At the r2SCAN level, Ga4V2Hf (space group I4/mmm, no. 139) shows a mean E_vac for a set of vacancies of 1.57 eV.
According to HSE06, MoGa2O6 (space group P42/mnm, no. 136) has a calculated min. direct gap of 2.00 eV and a calculated band gap with SOC of 2.00 eV.
According to r2SCAN+rVV10, BaAl2O4 (space group P6322) has a magnetization M of 0.00 μB/atom.
According to r2SCAN+rVV10, BaEr2Te4 (space group Pnma) has a formation energy from the elements of -1.82 eV/atom.